First-principles data

IrCa$_{3}$O$_{6}$ (P2$_{1}$/c) | r²SCAN | rate of change of the top mode's frequency with pressure 5.1 cm-1/GPa | mode Grüneisen parameter of the highest-frequency phonon 0.89 | minimum mode Grüneisen parameter γ$_{min}$ (ω ≥ 50 cm-1) 0.1 | volumetric elastic modulus 129 GPa
Sr$_{3}$P$_{4}$ (Fdd2) | r2SCAN+rVV10 | energy difference ΔE (non-polar reference minus polar structure) 268 meV atom⁻¹
C$_{16}$H$_{12}$Ag$_{2}$N$_{8}$ (P$\bar{1}$), conduction-band electrons | r2SCAN+SOC (remark: The electrons are so heavy that they may hop rather than move in bands, which the calculation assumes) | thermopower at 900 K for a doping level of 1e+18 cm⁻³ -714 μV K⁻¹ | thermopower at 900 K for a doping level of 1e+19 cm⁻³ -516 μV K⁻¹ | thermopower at 900 K for a doping level of 1e+20 cm⁻³ -316 μV K⁻¹ | thermopower at 900 K for a doping level of 1e+21 cm⁻³ -101 μV K⁻¹
MgZrPt2Sb2 (I-42d) | HSE06+SOC | intrinsic S at 300 K -35 μV K⁻¹ | intrinsic S at 600 K 43 μV K⁻¹ | intrinsic S at 900 K 97 μV K⁻¹